First-principles data

FeNi₅ (P4/mmm), biaxial ε∥ = +3%, (001) plane by DFT (PBEsol) → volume 10.8 Å³ per atom
VAu2Ag6 (C2/m) by DFT (PBEsol) (remark: not the ground state) → magnetic moment 0.29 μB per atom
Y2S3 (Fddd) by PBE0 → computed band gap 3.44 eV; vs lab value: Y2S3 (monoclinic, P21/m): band gap = 2.58 eV
Ti5CrSn2O (Cm) by DFT (PBEsol) → density of states within about 0.2 eV of the Fermi level 0.852 states/eV per atom
CoPtPd₅ (R3m) by EAM (force field) → volume 14.3 Å³ per atom
FeIr6Cu (P4/mmm) by HSE12s → computed band gap 0.00 eV
Zr₂Ag₂Mg₃Sn (Fmmm), cell parameters taken from Zr₂Ag₂In₃Sn by r2SCAN meta-GGA → density of states within about 0.2 eV of the Fermi level 0.611 states/eV per atom
AlSBr (C2/m) by r2SCAN0 (remark: doubtful: it includes the strain energy of another functional's geometry) → energy relative to the P21/m structure -6.83 meV/atom
Ge₈H₁₉AlCl₂N₂ (P2₁) by DD-RSH-CAM+SOC → computed band gap 5.75 eV
ZrTiFe₂Ir₂Ga₂ (P-4m2), ordered P-4m2 structure with 100% unlike-atom pairs by DFT (PBEsol) → density of states within about 0.4 eV of the Fermi level 0.359 states/eV per atom
HfSe₃ (hafnium triselenide) (P2₁/m) by DFT-LDA → volume 21.7 Å³ per atom
AgAuSiSSe2 (P21) by r2SCAN meta-GGA (remark: doubtful: the cells may differ in a second way, such as a distortion that only some of them made, so their differences needn't come from the stated change) → volume 26.0 Å³ per atom
Re₃MoS₄Te₄ (R3m) by HSE06 hybrid DFT → density of states within about 0.4 eV of the Fermi level 0.263 states/eV per atom
La₄Sc₂O (I4/mmm) by MACE-MPA-0 (machine-learned potential) → volume 30.3 Å³ per atom
AgNi₇ (R-3m) by SevenNet-l3i5 (machine-learned potential) → formation energy 0.12 eV per atom
Li₂Al₂SiS₆ (Cc), cell parameters taken from Li₂Ga₂SiS₆ by SOGGA → electron effective mass 0.43 electron masses
Sc5SiTe4 (I4/m) by OFR2 → density of states within about 0.2 eV of the Fermi level 0.616 states/eV per atom
Co2MnGa (P4/mmm), started as P4/mmm (form 1) by r2SCAN+SOC → density of states within about 0.2 eV of the Fermi level 0.797 states/eV per atom, largest spin moment on one atom 3.298 μB, largest orbital moment on one atom, in size 0.029 μB; vs lab value: Co2MnGa (L21, Fm-3m): ordered moment = 3 μB (for Mn)
CaSbO₃ (C2/m), cell parameters taken from BaSbO₃ by HSE06 hybrid DFT → computed smallest direct gap 2.805 eV
Ta₂Co₂AlAs (I-42d), cell parameters taken from Ta₂Co₂AlSb by vdW-DF2 → computed band gap 0.82 eV
Lu₂S₂Te (Immm) by DFT (PBEsol) → formation energy -1.79 eV per atom
FeCoB2 (Amm2), +1% biaxial strain in the (100) plane by DFT (PBEsol) → volume 7.8 Å³ per atom
Ba₂Cu₂Cd₂Te₅ (P1) by HSE06 hybrid DFT → lattice constant a 7.893 Å, lattice constant b 9.189 Å, lattice constant c 11.12 Å, density 5.921 g/cm³, mean distance to the nearest neighbour 2.823 Å, shortest distance from Cd to its first shell of neighbours 2.779 Å
Y₂Sc₂Ge₂N (I4/mmm) by DFT (PBEsol) → density of states within about 0.2 eV of the Fermi level 0.793 states/eV per atom